B4 Cs2 Mg5 N8 [C2/c, #15] | r2SCAN | formation energy from the elements -0.98 eV atom⁻¹
Al4 O8 Sn1 [C2/m, #12] | r2SCAN | formation energy from the elements -2.88 eV atom⁻¹
LaIn3(BO3)4 [R-3] | HSE06 | formation energy from the elements -2.40 eV atom⁻¹
Cs1 Sc1 Se2 [R-3m, #166] | r2SCAN+rVV10 | formation energy from the elements -1.86 eV atom⁻¹
Nb2 O5 [I4mm, #107] | r2SCAN | formation energy from the elements -2.87 eV atom⁻¹ [experiment: Nb2 O5 (phase not stated): formation enthalpy = -1940 kJ/mol (298 K)]
Ag12 Mo4 O17 [R-3m, #166] | r2SCAN+U | formation energy from the elements -1.04 eV atom⁻¹
Bi1 F2 I1 [P3m1, #156] | r2SCAN+rVV10 | formation energy from the elements -1.82 eV atom⁻¹
Hf1 Ni2 Zr2 [C2/m, #12] | r2SCAN | formation energy from the elements -0.35 eV atom⁻¹
Ge1 La1 Ru1 [Pnma, #62] | r2SCAN | formation energy from the elements -0.68 eV atom⁻¹
Zn3Te2Se [I-4m2] | HSE06 | formation energy from the elements -0.69 eV atom⁻¹
Ag2 Cu2 I2 Te3 [P-3m1, #164] | r2SCAN+rVV10 | formation energy from the elements 0.05 eV atom⁻¹
Bi1 Cs10 Cu4 Li1 Nb4 Te20 [C2, #5] | r2SCAN+rVV10 | formation energy from the elements -0.80 eV atom⁻¹
I1 O5 V1 [Cc, #9] | r2SCAN+D4 | formation energy from the elements -1.36 eV atom⁻¹
Al1 Cd15 P1 Te31 Zn16 [P1, #1] | HSEsol | formation energy from the elements -0.55 eV atom⁻¹
O48 Se1 Sn15 Zn16 [R3, #146] | r2SCANh | formation energy from the elements -1.69 eV atom⁻¹
O12 Pb2 Pt1 Sn3 [P2/c, #13] | r2SCAN+rVV10 | formation energy from the elements -1.40 eV atom⁻¹